First-principles data

SevenNet-l3i5 (machine-learned potential) gives Pt2TlS3 in P-3m1 (-1.5% biaxial strain in the (0001) plane) an E$_{strain}$ of 3.102 meV/atom and a direction-averaged in-plane stress σ$_{ip}$ (positive for tension) of -1.435 GPa.